According to WC, Fe1 Rh5 (#123) (at 15 GPa) (remark: not the ground state) has an average DOS within approximately ±0.2 eV of the Fermi level of 1.210 states/eV per atom, a spin polarization P close to the Fermi level of 5.46 %, a largest on-site spin moment of 1.992 μ_B, a magnetocrystalline anisotropy energy (positive for an easy axis) of -0.040 meV/atom, a magnetocrystalline anisotropy energy density (positive for an easy axis) of -0.515 MJ/m³ and an atomic orbital magnetic moment (most magnetic element) of 0.061 μ_B.